With r²SCAN, we obtain for the (001) surface of Ca3PtZn3 in C2/m (ending in Zn over CaPt) a surface energy σ of 0.8 J m-2. With r²SCAN+rVV10, we obtain for the (001) Mo1 Rb2 S4 surface in Pnma (terminated by Rb over 2 S) a surface energy σ of 0.2 J m-2. With r²SCAN, we obtain for the (210) rocksalt SrO surface (terminated by SrO over SrO) a surface energy σ of 1.0 J m-2. Calculations on the (10-11) Cr1 Ge3 La1 surface in P6<sub>3</sub>/mmc (terminated by half a plane of Cr over La) with r²SCAN yield a surface energy σ of 1.0 J m-2. With r²SCAN, we obtain for the (101) surface of Fe4AgAl5 in P4/mmm (ending in Fe over Al) a surface energy σ of 1.9 J m-2. With r²SCAN+rVV10, we obtain for the (111) Ba3 I2 Si1 surface in Fddd (terminated by Ba over I) a surface energy σ of 0.5 J m-2. With r²SCAN, we obtain for the (100) Cu1 Ge1 Rh2 surface in Fm-3m (terminated by half a plane of Rh over CuGe) a surface energy σ of 2.2 J m-2. With r²SCAN+rVV10, we obtain for the (100) Sn1 Te1 surface in Pnma (terminated by Sn over Te) a surface energy σ of 0.2 J m-2. Calculations on the (14-50) Gd3 O6 Y1 surface in R-3 (terminated by O (out of GdO) over O, Gd (out of GdO) and Gd<sub>4</sub>Y<sub>2</sub>O<sub>8</sub>) with r²SCAN yield a surface energy σ of 1.4 J m-2. Calculations on the (10-1) C<sub>12</sub>H<sub>12</sub>Br<sub>2</sub>N<sub>2</sub>Zn surface in P-1 (terminated by Br (out of H<sub>2</sub>Br<sub>2</sub>) over H (out of CH), H, ZnBr (out of ZnCBr), C (out of C<sub>2</sub>H), half a plane of C<sub>2</sub>H<sub>2</sub>, N, CH (out of C<sub>2</sub>H), N, C (out of ZnCBr), C (out of CH), CH<sub>3</sub>, CH, C, C<sub>2</sub>H, CH<sub>2</sub>, C, H<sub>2</sub>Br (out of H<sub>2</sub>Br<sub>2</sub>) and C) with r²SCAN+rVV10 yield a surface energy σ of 0.2 J m-2. Calculations on the (0001) hexagonal close-packed Os surface (terminated by Os over Os) with r²SCAN yield a surface energy σ of 3.2 J m-2. With r²SCAN+rVV10, we obtain for the (0001) Mo2 O8 Zr1 surface in P-31c (terminated by 3 O over 3 Mo) a surface energy σ of 0.3 J m-2. With r²SCAN, we obtain for the (100) cubic AlF<sub>3</sub> surface (terminated by half a plane of F over AlF<sub>2</sub>) a surface energy σ of 1.0 J m-2.